DFT results

formula	symmetry	theory	remark	E_f [eV per atom]	observed
monoclinic SnZrS4	No. 10	PET-OMat-S (machine-learned potential)	doubtful: it includes the strain energy of another functional's geometry	-0.89	-
corundum-type indium(III) oxide	No. 167	RPBE	doubtful: it includes the strain energy of another functional's geometry	-1.39	formation enthalpy -925.92 kJ/mol (α, 298 K)
orthorhombic ordered Sn0.5Si0.5O2	No. 20	SevenNet-l3i5 (machine-learned potential)	-	-2.04	-
rhombohedral GeSiCSn	No. 160	optB86b-vdW	doubtful: it includes the strain energy of another functional's geometry	0.37	-
CoIr2Si6	Immm	r2SCAN meta-GGA	-	-0.48	-
monoclinic Mg6P2SbAs	No. 12	PET-OMAD-S (machine-learned potential)	-	-0.40	-
orthorhombic ZnMgGa2Al2O8	No. 44	r2SCAN meta-GGA	-	-2.63	-
gamma-CuI	F-43m	r²SCAN+D3(BJ)	doubtful: it includes the strain energy of another functional's geometry	-0.35	formation enthalpy -67.8 kJ/mol (marshite, 298 K)